Computed values

MACE-MPA-0+D3(BJ) (machine-learned potential) gives Sb<sub>2</sub>S<sub>3</sub> in C2/m (ε<sub>biax</sub> = -1.5% in the (001) plane) an energy relative to the unstrained cell of 2.115 meV/atom and a mean in-plane stress, positive in tension of -0.955 GPa.
WC predicts that Cd<sub>2</sub>CaS<sub>3</sub> in Cmmm (remark: without LO-TO splitting) has a highest zone-center phonon frequency of 318 cm-1.